Compound; Symmetry; System; Theory; Result
MgGa2Te3Se; P1, no. 1; -; M06; computed bandgap 2.89 eV
MgHgSe2; P-4m2; +3.6% biaxial strain in the (001) plane, other dimensions held; DFT (PBEsol); "ΔE vs. the undeformed cell 21.82 meV/atom; avg. in-plane stress (+ = tension) 3.301 GPa"
In4AlAs3Sb2; R3m, no. 160; (0001) plane strained biaxially by +1.5%, remaining dimensions unchanged; DFT (PBEsol); "density of electronic states g(E) within roughly 0.2 eV on either side of the Fermi level 0.044 states/eV per atom; ΔE vs. the undeformed cell 4.870 meV/atom; avg. in-plane stress (+ = tension) 1.700 GPa"
KTlS; P3m1; -; DFT (PBEsol); low-frequency dielectric constant 9.9